DFT results

A neutral chlorine monovacancy (1-fold site) in LiCl2 (space group P-1, no. 2) (supercell of 24 atoms, under lithium-rich conditions) was studied in GGA-PBEsol, where its defect formation energy equals -0.77 eV.